formula & theory & activation barrier from the separately adsorbed reactants [eV] \\
\hline
c-[CCH$_{2}$CH$_{2}$CHCHCH$_{2}$CH$_{2}$CH]* + O* → c-[CCCH$_{2}$CH$_{2}$CHCHCH$_{2}$CH$_{2}$]* + OH* on Ir(100) & RPBE//rev-vdW-DF2 & 0.27 \\